Calculated properties

indium gallium antimonide InGaSb2 (space group P3m1, No. 156), (11-20) facet, 9.1 Å thick
functional: HSEsol
VBM depth below vacuum: 5.20 eV

CO2 (space group P3121), (0001) surface, 7.7 Å film
functional: PBEsol
VBM depth below vacuum: 9.19 eV

Zr3CN (space group R3c, No. 161), Se_N defect, site fraction 1/6
functional: PBEsol
substitution energy: 2.43 eV

intermetallic MgSc7 (space group P-6m2, No. 187), H_i^{0} defect, 24 atoms per supercell
functional: r2SCAN
DOS within ~0.4 eV of E_F: 1.605 states/eV per atom